Computed values

## CdSiO3 (space group R-3), on the lattice of ZnSiO3
PBEsol results
B0: 328 GPa

## rhombohedral Y₄Au₂ZnGa intermetallic (space group R3̄m, No. 166)
PET-OMat-S (machine-learned potential) results
B0: 71 GPa

## orthorhombic LiTlO (lithium thallium oxide) (space group Pmmn, No. 59)
HSE06 results
B0: 21 GPa

## tetragonal Zn₂SeO (space group P4̄m2, No. 115)
HISS results
B0: 100 GPa

## tetragonal CsNa₂NbSe₄ (cesium sodium niobium selenide) (space group I4̄2m, No. 121)
PBEsol results
B0: 19 GPa

## YAl3O6 (space group R-3)
r2SCAN results
B0: 189 GPa

## tetragonal HfTiNbSn intermetallic (space group P4mm, No. 99)
r2SCAN results
B0: 126 GPa

## orthorhombic Pt₅Cu₃ intermetallic (space group Cmmm, No. 65)
PBEsol results
B0: 242 GPa

## Cr2ZnN (space group P63/mmc)
HSE06 results
B0: 195 GPa

## cubic ordered Cs₀.₇₅Rb₀.₂₅Br (space group Im3̄m, No. 229)
PET-MAD-S 1.6 (machine-learned potential) results
B0: 14 GPa

## HgSiSe (space group P21/m)
PET-OMat-S (machine-learned potential) results
remark: doubtful: it relaxed to a cell whose proportions differ from the given one's by over 8%
B0: 13 GPa

## rhombohedral ordered TiGa₀.₅Al₁.₅ (space group R3̄m, No. 166)
HSE06 results
B0: 122 GPa